[hybrid DFT (HSE06)] monoclinic ZrO2 (P21/c), Nb on Zr's site next to interstitial F, charge +1, spin 1/2, about C1 symmetry, nucleus: Zr with 7 O at 2.05 to 2.28 Å, 3.03 Å from the atom with the most spin (remark: a lower, rearranged state exists): e²qQ/h (⁹¹Zr) = -21.6 MHz, η_EFG = 0.14, net spin within the atom's Voronoi cell = -0.007 electrons, l = 0 projected spin population in the atom's PAW sphere = -0.001 electrons, atomic d spin population ρd (PAW sphere) = -0.004 electrons
[r2SCAN on HSE06 geometries] ordered Hf0.5Zr0.5O2 (Pc), nearest-neighbor Ta_Hf–H_i pair, polar orthorhombic phase, Hf and Zr in alternate (001) planes, charge +1, spin 1/2, about C1 symmetry, nucleus: Zr with 7 O at 2.04 to 2.25 Å, 3.46 Å from the atom with the most spin (remark: not checked against measurements; this charge is never the stable one; the sign means little, as η is near 1): e²qQ/h (⁹¹Zr) = -18.8 MHz